First-principles data

CuCo₂Ru [Cm], biaxial ε_∥ = -1.5%, (100) plane by SevenNet-0 (machine-learned potential) → energy difference ΔE with respect to the unstrained lattice 5.076 meV/atom, average in-plane normal stress (+ tensile, − compressive) -4.763 GPa
SnBi₂NiO₆ [R3] by PBE+U → hole effective mass (harmonic mean over directions) 2.224 mₑ, largest local spin magnetic moment μ_spin 1.774 μB